When the (01-11) surface of Zr4CN3 (space group P3m1) is calculated with DFT (r2SCAN), the surface energy is 2.1 J/m².
We ran r2SCAN+rVV10 on the Sc3PbBiTe(10-12) surface (space group P6_3mc, hexagonal) and found that its surface energy is 1.1 J/m².
We ran DFT (r2SCAN) on the Au8Si3(011) surface (space group Ibam, orthorhombic) (remark: perhaps lowered by a distortion) and found that its surface energy is 0.2 J/m².
When the KNaAl2Sb8(011) surface (space group Pmn2_1, orthorhombic) is calculated with r2SCAN+rVV10 (remark: perhaps lowered by a distortion), the surface energy is 0.6 J/m².
When the MgFe2As2(111) surface (space group P2/c, monoclinic) is calculated with DFT (r2SCAN), the surface energy is 0.6 J/m².
When the Al2SbAs(102) surface (space group I-42d, tetragonal) is calculated with DFT (r2SCAN), the surface energy is 0.7 J/m².
When the (110) surface of KBa3Hf2Nb2O12 (space group P-4m2) is calculated with r2SCAN+rVV10, the surface energy is 1.4 J/m².
When the Cd2Ge3TeS5(110) surface (space group Cc, monoclinic) is calculated with DFT (r2SCAN), the surface energy is 0.2 J/m².
We ran r2SCAN+rVV10 on the RhSi4O8N2Br(001) surface (space group P2_1/m, monoclinic) and found that its surface energy is 0.1 J/m².
We ran DFT-PBEsol on the (11-20) surface of Nb2IrAl3 (space group P63/mmc) and found that its surface energy is 2.2 J/m².
We ran DFT (r2SCAN) on the KBaBiNbO6(111) surface (space group F-43m, cubic) and found that its surface energy is 0.5 J/m².
When the Ti2Be2C3(01-15) surface (space group R-3m, rhombohedral) is calculated with DFT (r2SCAN), the surface energy is 1.8 J/m².